{"compound": "Li3Cs2At5", "space_group": "C2/m, No. 12", "system": "+3.6% (100) biaxial strain", "method": "HISS+SOC", "computed smallest direct gap [eV]": 3.100}
{"compound": "BaPdGe3", "space_group": "I4mm", "method": "LDA", "density of states within about 0.2 eV of the Fermi level [states/eV per atom]": 0.373}
{"compound": "AgNiIr10", "space_group": "I4/mmm, No. 139", "method": "r²SCAN", "density of states within about 0.4 eV of the Fermi level [states/eV per atom]": 0.971, "highest zone-centre vibration of the computed cell [cm⁻¹]": 222.4, "energy of mixing from Ir5Ni and Ir5Ag in the P4/mmm structure [meV/atom]": 40.94}
{"compound": "Cd3Hg3Se2Te4", "space_group": "Cm", "system": "+2.4% uniaxial strain along [010], other dimensions held", "method": "r²SCAN", "lowest optical phonon at the zone centre (negative if imaginary) [cm⁻¹]": 19.48}
{"compound": "K4H2ClBr", "space_group": "P2/m", "system": "-3% biaxial strain in the (001) plane", "method": "PBEsol", "lowest optical phonon at the zone centre (negative if imaginary) [cm⁻¹]": 55.91}
{"compound": "TiTeH2", "space_group": "Cm, No. 8", "method": "PBEsol+DMFT", "computed band gap [eV]": 0.00}
{"compound": "Mg2Al3InSe8", "space_group": "R-3m", "method": "AK13", "computed band gap [eV]": 2.14}
{"compound": "LaYCu2", "space_group": "Fm-3m", "method": "MS-B86bl", "remark": "doubtful", "mean Fermi velocity [10⁵ m/s]": 3.902}
{"compound": "Gd3CsNa2S6", "space_group": "C2/m", "method": "B3PW91", "largest spin moment on one atom [μB]": 6.852}
{"compound": "H8PNF2", "space_group": "F-43m, No. 216", "method": "LDA", "energy of formation [eV/atom]": -0.93}
{"compound": "Rh2Ru4WTa", "space_group": "P4/mmm, No. 123", "method": "BEEF-vdW", "energy of formation [eV/atom]": -0.22}
{"compound": "CdSe", "space_group": "P3_121, No. 152", "method": "PBEsol", "density of states within about 0.4 eV of the Fermi level [states/eV per atom]": 0.044}
{"compound": "VTi2Si2Ge", "space_group": "Cmmm, No. 65", "method": "N12", "volume [Å³/atom]": 14.0}
{"compound": "PtSnHfSe5S", "space_group": "P1, No. 1", "method": "rVV10", "volume [Å³/atom]": 25.3}
{"compound": "NiCaC2", "space_group": "Amm2, No. 38", "method": "HSE06", "energy of formation [eV/atom]": -0.22}
{"compound": "Cu2Sb", "space_group": "P6_3/mmc, No. 194", "method": "LDA", "energy of formation [eV/atom]": 0.15, "experimental value": "Cu2Sb (γ, P4/nmm): formation enthalpy = -12.6 kJ/mol, or -0.0435 eV/atom"}
{"compound": "NiRbH", "space_group": "Cmcm, No. 63", "method": "HSE06", "net moment [μB/atom]": 0.05}
{"compound": "Al4BNP4", "space_group": "R3m, No. 160", "method": "PBEsol", "volume [Å³/atom]": 16.4}
{"compound": "Cr5W3", "space_group": "P4/mmm, No. 123", "method": "r²SCAN", "remark": "without LO-TO splitting", "top optical phonon [cm-1]": 343}
{"compound": "Hg2Cu4SiGeS8", "space_group": "Pm, No. 6", "method": "HSE06", "remark": "without LO-TO splitting", "top optical phonon [cm-1]": 516}
{"compound": "MgSr5", "space_group": "P4/mmm, No. 123", "method": "PET-OMat-S (machine-learned potential)", "elastic constant C44 [GPa]": 11.24, "Poisson's ratio (Hill average)": 0.255, "longitudinal speed of sound in a polycrystal [km/s]": 2.988, "transverse speed of sound in a polycrystal [km/s]": 1.714, "elastic Debye temperature [K]": 155.0}
{"compound": "Mo2WTaC4", "space_group": "P3m1, No. 156", "method": "PET-OMat-S (machine-learned potential)", "elastic constant C44 [GPa]": 196.2, "Poisson's ratio (Hill average)": 0.237, "longitudinal speed of sound in a polycrystal [km/s]": 7.289, "transverse speed of sound in a polycrystal [km/s]": 4.277, "elastic Debye temperature [K]": 640.2}
{"compound": "Zn2PN3", "space_group": "Cmc2_1, No. 36", "method": "vdW-DF3-opt1", "volume [Å³/atom]": 10.5}
{"compound": "GaAg2CaGe", "space_group": "I4mm, No. 107", "system": "same cell size and shape as SrAg2GaGe", "method": "r²SCAN", "density of states within about 0.2 eV of the Fermi level [states/eV per atom]": 0.390}